First-principles data

compound	space group	system	theory	remark	formation energy [eV]
Cs1 Cu4 Se3	P4/mmm, #123	neutral V_Se (4-fold site), 32-atom cell, μ_i = μ_i(pure element)	DFT (PBEsol)	-	2.5
ordered Cd0.25Zn0.75S	Cm, #8	neutral V_S (site 3 of 4), 32-atom cell, μ_i = μ_i(pure element)	DFT (LDA)	-	4.3
Y2IrPt3Al4	P-4m2	neutral Pt-on-Ir antisite, 40-atom cell, from the pure elements	DFT (LDA)	doubtful: it includes the strain energy of another functional's geometry	-0.5
S1 Se3 Sn1 Ta1	P3m1, #156	neutral Sn_Ta, 24-atom cell, μ_i = μ_i(pure element)	PET-OMat-S (machine-learned potential)	doubtful: it includes the strain energy of another functional's geometry	1.7
Ba1 Bi2 Mg2	I4/mmm, #139	neutral V_Bi, 45-atom cell, μ_i = μ_i(pure element)	rev-vdW-DF2	doubtful: it includes the strain energy of another functional's geometry	2.2
Na1 P1 Rb2	P63/mmc, #194	neutral V_Na, 32-atom cell, μ_i = μ_i(pure element)	DFT (LDA)	doubtful: it includes the strain energy of another functional's geometry	1.3
Ru2Ni3CuAl6	P4mm	neutral Ru vacancy (site 2 of 2), 48-atom cell, from the pure elements	PET-MAD-S 1.6 (machine-learned potential)	-	1.4
Ga1 Li1 Se4 Zn2	I-42m, #121	neutral V_Se, 40-atom cell, μ_i = μ_i(pure element)	PET-OMat-S (machine-learned potential)	-	2.8
Al3 Ga2 N6 Sc1	P3m1, #156	neutral Ga_Al (site 1 of 3), 36-atom cell, μ_i = μ_i(pure element)	AM05	doubtful: it includes the strain energy of another functional's geometry	1.6
ordered TiPtGe0.25Si0.75	R3m, #160	neutral V_Ti (site 1 of 4), 36-atom cell, μ_i = μ_i(pure element)	BEEF-vdW	doubtful: it includes the strain energy of another functional's geometry	3.6
Al2 Co1	P4/mmm, #123	neutral Co_i, 24-site supercell, μ_Al at the Al-rich limit	r²SCAN+rVV10	-	0.4
stillwellite-type SrBPO5	-	neutral V_O (next to 1 B and 1 P), 24-atom cell, μ_i = μ_i(pure element)	TPSS	doubtful: it includes the strain energy of another functional's geometry	4.7